crystal; symmetry; method; shear modulus (Hill average) [GPa]; Young's modulus (Hill average) [GPa]; elastic constant C11 [GPa]; elastic constant C12 [GPa]; elastic constant C13 [GPa]; elastic constant C33 [GPa]
Ga4TeSe3; P3m1; SevenNet-0+D3(BJ) (machine-learned potential); 14.39; 37.00; 66.12; 24.94; 12.13; 40.16